Calculated properties

formula  space group  system  functional  remark  bond-stretching force constant k between F and its nearest C neighbor [eV/Å²]  bond-stretching force constant between fluorine and its 2nd closest carbon atom [eV/Å²]  F–C stretching force constant for the 3rd nearest C atom [eV/Å²]  bond-stretching force constant k between F and its 4th through 5th closest C atoms [eV/Å²]
carbon (C)  Fd-3m  fluorine in an interstitial position, charge state -1  DFT-PBEsol  from a small supercell, whose images affect the defect strongly; rough, as an atom is too loosely held to be harmonic  19.3  4.4  13.8  13.6